Computed values

formula  system  method  computed widest gap near the Fermi level [eV]  computed gap between filled and empty levels [eV]
Pt3SnS2Se6  2D sheet  DFT (PBEsol)  0.938  0.938